compound	symmetry	case	functional	ΔE_f [eV/atom]
ordered Cd₀.₅Zn₀.₅P₂	C222₁	-	r2SCAN+rVV10	-0.23
ZrSnSi	P4/nmm	-	DFT (r2SCAN)	-0.41
TiSi₂O₆	P4₃2₁2	-	DFT (r2SCAN)	-3.05
Ga₂GeTe	I4̄2d	-	r2SCAN+rVV10	-0.23
lithium zirconium nitride (Li₃Zr₆N₂)	P3̄m1	NSP calculation	DFT (r2SCAN)	-0.52
Mo₈Ge₈Si₇As	I4mm	-	DFT (r2SCAN)	-0.24
MgHgTe2	F-43m	-	r2SCAN+rVV10	-0.58
ZnCu₂GeSe₂S₂	Pmn2₁	-	DFT (r2SCAN)	-0.50
VSn₂La₁₂NaO₂₄	P1	-	DFT (r2SCAN)	-3.28
Re₈TlTe₈Se₈Cl₃₁	P1	-	HSE06+D3	-0.66
actinium titanium oxide (Ac₂Ti₂O₇)	Cmc2₁	-	DFT (r2SCAN)	-3.64
Mg2IrZn	Fm-3m	-	r2SCAN+rVV10	-0.26
CuGeSiP₃	Cm	-	DFT (r2SCAN)	-0.20
strontium yttrium antimonide (SrYSb)	P4/nmm	-	r2SCAN+rVV10	-0.99
CuLiNaRbTe₂	P3m1	-	HSE06+D3	-0.94
TiGeBi	P4/nmm	-	DFT (r2SCAN)	-0.27